First-principles data

With PET-MAD-S 1.6 (machine-learned potential), we obtain for Au3Sn2Sr [C2/m] a formation energy of -0.5 eV per atom.
With GGA-PBEsol, we obtain for the (100) surface of BaSO4 [Pnma] (13.3 Å film) an ionization energy of 5.2 eV.
With MS1, we obtain for the (0 0 1) surface plane of GaPt2Si [P21/m] (12.5 Å film) (remark: doubtful: it includes the strain energy of another functional's geometry) a surface energy of 1.4 J/m².
Calculations on As substituting for Te in HgTe [F-43m] (6.25% As) with GGA-PBEsol yield a calculated gap between filled and empty levels of 0.000 eV.